DFT results

Q: What does PBE+D3(BJ) give for a freestanding sheet of trigonal S2SeTi2 in P-3m1, No. 164 (1 layer)?
A: The average nearest-neighbor distance is 2.338 Å, the thickness t measured between outermost atomic centres is 6.747 Å and the unit-cell edge length a is 3.631 Å.

Task: estimate the DFT (r2SCAN) result for rhombohedral As3Cd4Cs(11-20) in R-3m, No. 166 (9.0 Å film).
Answer: average nearest-neighbor distance 2.781 Å, geometric slab thickness excluding atomic radii 7.678 Å and shortest interatomic distance d_min 2.579 Å

Task: estimate the DFT (PBE) result for monoclinic BiGaO3(001) in C2/m, No. 12 (6.9 Å film).
Answer: average nearest-neighbor distance 2.054 Å, geometric slab thickness excluding atomic radii 4.339 Å and shortest interatomic distance d_min 1.969 Å

Q: What does DFT (PBE) give for the (100) surface of HfTiO4 in Pmma (5.9 Å film)?
A: The average nearest-neighbor distance is 1.919 Å, the geometric slab thickness excluding atomic radii is 4.804 Å and the shortest interatomic distance d_min is 1.766 Å.

Q: What does DFT (LDA) give for the (11-20) surface of InGaAlAs3 in P3m1 (8.1 Å film)?
A: The average nearest-neighbor distance is 2.452 Å, the geometric slab thickness excluding atomic radii is 6.997 Å and the shortest interatomic distance d_min is 2.412 Å.

Task: estimate the DFT (PBE) result for orthorhombic CN2NbTa2(010) in Amm2, No. 38 (9.2 Å film).
Answer: average nearest-neighbor distance 2.057 Å, geometric slab thickness excluding atomic radii 8.306 Å and shortest interatomic distance d_min 1.969 Å

Task: estimate the DFT (PBE) result for orthorhombic AsCd(001) in Pbca, No. 61 (8.2 Å film).
Answer: average nearest-neighbor distance 2.569 Å, geometric slab thickness excluding atomic radii 5.955 Å and shortest interatomic distance d_min 2.493 Å

Q: What does rev-vdW-DF2 give for a freestanding sheet of monoclinic F3GeTl in P21/m, No. 11 (1 layer)?
A: The average nearest-neighbor distance is 2.066 Å, the thickness t measured between outermost atomic centres is 5.201 Å, the unit-cell edge length a is 4.798 Å and the b lattice parameter is 5.869 Å.

Task: estimate the DFT (LDA) result for the (110) surface of tetragonal silver aluminium telluride (AgAlTe2) in I-42d, No. 122 (13.2 Å film).
Answer: average nearest-neighbor distance 2.606 Å, geometric slab thickness excluding atomic radii 12.06 Å and shortest interatomic distance d_min 2.509 Å

Q: What does DFT (PBEsol) give for the (100) surface of CsCuCl2Br in Cmcm (7.2 Å film)?
A: The average nearest-neighbor distance is 2.625 Å, the geometric slab thickness excluding atomic radii is 6.715 Å and the shortest interatomic distance d_min is 2.281 Å.

Q: What does DFT (r2SCAN) give for the (001) surface of YbSi in Cmcm (11.5 Å film)?
A: The average nearest-neighbor distance is 2.717 Å, the geometric slab thickness excluding atomic radii is 10.14 Å and the shortest interatomic distance d_min is 2.357 Å.

Task: estimate the DFT (PBE) result for hexagonal N3NbTa2(10-10) in P-62m, No. 189 (8.9 Å film).
Answer: average nearest-neighbor distance 2.154 Å, geometric slab thickness excluding atomic radii 7.197 Å and shortest interatomic distance d_min 2.045 Å

Q: What does PBE+D3(BJ) give for a freestanding sheet of monoclinic Hf2Se4Te2Zr in C2/m, No. 12 (2 layers)?
A: The average nearest-neighbor distance is 2.710 Å, the thickness t measured between outermost atomic centres is 9.990 Å and the avg. interlayer spacing is 6.334 Å.

Q: What does DFT (PBE) give for tetragonal Ga3S4Sb(100) in I4/mmm, No. 139 (13.7 Å film)?
A: The average nearest-neighbor distance is 2.617 Å, the geometric slab thickness excluding atomic radii is 11.02 Å and the shortest interatomic distance d_min is 2.508 Å.

Q: What does DFT (PBEsol) give for the (010) surface of orthorhombic tantala (Ta2O5) in Pmmn, No. 59 (13.0 Å film)?
A: The average nearest-neighbor distance is 1.924 Å, the geometric slab thickness excluding atomic radii is 10.99 Å and the shortest interatomic distance d_min is 1.880 Å.

Task: estimate the DFT (PBE) result for the (001) surface of rock-salt HfC in Fm-3m (11.6 Å film).
Answer: average nearest-neighbor distance 2.286 Å, geometric slab thickness excluding atomic radii 9.326 Å and shortest interatomic distance d_min 2.234 Å

Q: What does PBE+D3(BJ) give for a freestanding sheet of trigonal SSeW in P3m1, No. 156 (2 layers)?
A: The average nearest-neighbor distance is 2.454 Å, the thickness t measured between outermost atomic centres is 9.513 Å and the avg. interlayer spacing is 6.250 Å.

Task: estimate the DFT (PBEsol) result for hexagonal ordered Hf0.5Zr0.5N(11-20) in P-6m2, No. 187 (9.4 Å film).
Answer: average nearest-neighbor distance 2.170 Å, geometric slab thickness excluding atomic radii 7.858 Å and shortest interatomic distance d_min 2.065 Å

Task: estimate the DFT (PBE) result for the (010) surface of TaWMo in Fmm2 (9.2 Å film).
Answer: average nearest-neighbor distance 2.733 Å, geometric slab thickness excluding atomic radii 6.972 Å and shortest interatomic distance d_min 2.703 Å

Task: estimate the DFT (PBE) result for monoclinic ordered GaP0.8As0.2(010) in Cm, No. 8 (3.9 Å film).
Answer: average nearest-neighbor distance 2.324 Å, geometric slab thickness excluding atomic radii 2.768 Å and shortest interatomic distance d_min 2.308 Å

Q: What does DFT (PBEsol) give for orthorhombic ordered Ga0.5Al0.5(100) in Cmmm, No. 65 (18.2 Å film)?
A: The average nearest-neighbor distance is 2.850 Å, the geometric slab thickness excluding atomic radii is 16.30 Å and the shortest interatomic distance d_min is 2.835 Å.

Task: estimate the DFT (PBEsol) result for the (0001) surface of D019 Ti3In in P63/mmc (4.7 Å film).
Answer: average nearest-neighbor distance 2.703 Å, geometric slab thickness excluding atomic radii 2.949 Å and shortest interatomic distance d_min 2.629 Å

Task: estimate the DFT (PBEsol) result for trigonal ordered W0.5Mo0.5Si(10-10) in P-3m1, No. 164 (10.7 Å film).
Answer: average nearest-neighbor distance 2.467 Å, geometric slab thickness excluding atomic radii 9.741 Å and shortest interatomic distance d_min 2.439 Å

Q: What does DFT (PBEsol) give for orthorhombic ordered Ge0.5Si0.5O2(010) in Cmmm, No. 65 (15.3 Å film)?
A: The average nearest-neighbor distance is 1.801 Å, the geometric slab thickness excluding atomic radii is 14.63 Å and the shortest interatomic distance d_min is 1.700 Å.

Task: estimate the DFT (PBEsol) result for the (11-20) surface of FePd in R-3m (6.7 Å film).
Answer: average nearest-neighbor distance 2.542 Å, geometric slab thickness excluding atomic radii 5.346 Å and shortest interatomic distance d_min 2.437 Å

Q: What does DFT (PBE) give for orthorhombic CoNi2Si6(100) in Immm, No. 71 (3.8 Å film)?
A: The average nearest-neighbor distance is 2.305 Å, the geometric slab thickness excluding atomic radii is 2.088 Å and the shortest interatomic distance d_min is 2.298 Å.

Task: estimate the DFT (PBE) result for monoclinic C5Pb2Si3(100) in C2, No. 5 (15.0 Å film).
Answer: average nearest-neighbor distance 1.932 Å, geometric slab thickness excluding atomic radii 15.70 Å and shortest interatomic distance d_min 1.565 Å

Q: What does DFT (PBEsol) give for monoclinic ordered Hf0.5Zr0.5O2(001) in P21, No. 4 (10.4 Å film)?
A: The average nearest-neighbor distance is 2.031 Å, the geometric slab thickness excluding atomic radii is 9.688 Å and the shortest interatomic distance d_min is 1.918 Å.

Q: What does DFT (PBE) give for the (001) surface of Ni2CuSn in Cmcm (4.3 Å film)?
A: The average nearest-neighbor distance is 2.532 Å, the geometric slab thickness excluding atomic radii is 2.666 Å and the shortest interatomic distance d_min is 2.477 Å.

Q: What does DFT (PBE) give for orthorhombic PdSiW(010) in Pnma, No. 62 (5.5 Å film)?
A: The average nearest-neighbor distance is 2.431 Å, the geometric slab thickness excluding atomic radii is 4.086 Å and the shortest interatomic distance d_min is 2.364 Å.

Q: What does DFT (PBEsol) give for the (11-20) surface of InGaNSb in P3m1 (7.7 Å film)?
A: The average nearest-neighbor distance is 2.132 Å, the geometric slab thickness excluding atomic radii is 7.337 Å and the shortest interatomic distance d_min is 1.848 Å.

Task: estimate the DFT (PBEsol) result for the (100) surface of TiNbO4 in I-4m2 (3.9 Å film).
Answer: average nearest-neighbor distance 1.865 Å, geometric slab thickness excluding atomic radii 2.311 Å and shortest interatomic distance d_min 1.779 Å